Simulation summary

Within r2SCAN on r2SCAN+rVV10 geometries, a surface Ir atom (bonded to 9 Ir, and to Cl of the adsorbate; 1.2 Å below the adsorbate-free surface's top heavy atom; one of 3 alike) beside reacted WCl6 (split into Cl5W (on Ir and O) and Cl (on Ir)) on Ir(111), with a quarter layer of O in fcc hollows (2×2) (coverage 0.98 per nm²) (remark: other products may be lower) is found to have a Bader charge of Ir (ground state) of 0.15 e, a Bader charge of Ir (with the core hole, counting its charge) of -0.03 e and a range of the initial-state Ir 4f7/2 shifts over the like atoms (highest less lowest) of 0.22 eV.

Within HSE06 (relaxed in HSE06), N occupying the oxygen site in amorphous 1:1:2 In-Ga-Zn oxide (at an O site originally bonded to Zn at 1.94 Å, Zn at 2.00 Å, In at 2.12 Å, Ga at 2.14 Å, Fermi level at the conduction band minimum, against ½N2 and ½O2) (remark: a learned potential made the glass; not checked against measurements, and a related check on crystals missed; one site in one model) is found to have a formation energy (charge +1) of 6.07 eV, a formation energy (charge 0) of 4.70 eV and a formation energy (charge -1) of 3.36 eV.

Within r2SCAN+rVV10//rev-vdW-DF2, the reaction CH3CH2C(O)CHCHC* → CH3CHC(O)CHCHC* + H* on Rh(211) (remark: not checked against measurements; the slab's lower magnetic state isn't used) is found to have a reaction energy (each species adsorbed separately) of -0.28 eV.

Within ωB97X-D3(BJ), gaseous TaEt⁻ (quartet, anion of: ethyltantalum) is found to have a Ta-C distance (center to ligand) of 2.193 Å.